DFT-LDA predicts that Ga2Al2SbAs3 (Cmm2) has a longitudinal sound speed in the polycrystalline material of 5.090 km s⁻¹, a transverse elastic wave velocity in the polycrystal of 2.930 km s⁻¹ and a Debye temperature derived from elastic moduli of 337.4 K.
GGA-PBEsol gives rock-salt MgO a longitudinal sound speed in the polycrystalline material of 9.612 km s⁻¹, a transverse elastic wave velocity in the polycrystal of 5.964 km s⁻¹ and a Debye temperature derived from elastic moduli of 930.0 K. Experimentally, it has a longitudinal speed of sound of 9.71 km/s (298 K), a transverse speed of sound of 6.04 km/s (rock salt, polycrystal) and a Debye temperature of 950 K (cubic, single crystal).